formula  space group  theory  remark  conduction-band effective mass [m_e]
triclinic GeHgNa₂SSe₂Te  P1, #1  HSE  -  0.17
hexagonal CdI₂Mg  P6₃/mmc, #194  WC  doubtful  0.42